First-principles data

zinc dinitrate (Zn(NO3)2) (#148) by r²SCAN+rVV10 => formation energy -0.6 eV per atom; vs observed: Zn(NO3)2 (Pa-3): formation enthalpy -483.7 kJ/mol (298 K)
VO2Cl (Ima2) by r²SCAN+U => density 3.16 g/cm³, energy above competing phases 58 meV/atom; vs observed: VO2Cl (phase not stated): density 2.29 g/cm³ (293 K, pycnometry)
VO(PO4) (P4/n) by r²SCAN+rVV10 => density 3.51 g/cm³, energy above competing phases -90 meV/atom, cohesive energy 5.72 eV/atom
BaCrSe3 (#194) by r²SCAN+rVV10 => formation energy -1.3 eV per atom